First-principles data

Calculations on SrBa2TeO6 (C2/m, No. 12) with G0W0@r2SCAN (with r2SCAN's spin-orbit coupling added) yield a theoretical least direct gap by G0W0 with spin-orbit coupling of 6.12 eV and a theoretical excess of the least direct gap over the band gap by G0W0 with spin-orbit coupling of 0.09 eV. With r²SCAN, we obtain for Li2Mg3Cl8 (R-3m) a formation energy of -2.12 eV/atom. Calculations on a (110)-oriented surface of strontium nickelate (Pm-3m, No. 221) with r²SCAN yield a work function of 6.14 eV. Calculations on ordered Sr0.5Ca0.5Al2O4 (P21, No. 4) with r²SCAN yield a density of 3.29 g/cm³, an energy above competing phases of 9 meV/atom and a cohesive energy of 6.24 eV/atom. With r2SCAN+U, we obtain for BaDy2NiO5 (Pnma) (remark: 4f levels left out) a theoretical least direct gap of 2.35 eV. With r²SCAN, we obtain for the (111) surface of Na2MnTiS4 (P2/m) a work function of 4.36 eV. With r²SCAN, we obtain for La5Sb3 (P63/mcm, No. 193) (remark: the magnetic order is undecided) a largest atomic moment of 0.30 μB, a magnetisation of 0.08 T, a size of the spin polarisation at Fermi level of 16 % and a lead of parallel spins over the best other order of 2 meV per magnetic atom. Calculations on Fe4ZrGe2 (Pnnm, No. 58) with PBEsol+DMFT at 600 K with a fixed double counting, paramagnetic yield a paramagnet's gap by DMFT of 0.0 eV, a mass enhancement by DMFT of 3.60, an electronic heat capacity coefficient γ by DMFT, per formula unit of 190.2 mJ/(mol K²), a largest instantaneous local moment along one axis by DMFT of 2.25 μB and a paramagnet's largest lasting local moment along one axis by DMFT of 1.60 μB.